crystal; symmetry; theory; result
divanadium carbide; P3̄m1; r2SCAN meta-GGA; "mean net atomic charge of V from Bader analysis 0.88 e; mean net atomic charge of C from Bader analysis -1.76 e"
Co₂ErB₂; I4/mmm; r2SCAN meta-GGA; "wavelength of the dip in R(λ) 400 nm; reflectance at the dip minimum 36 %"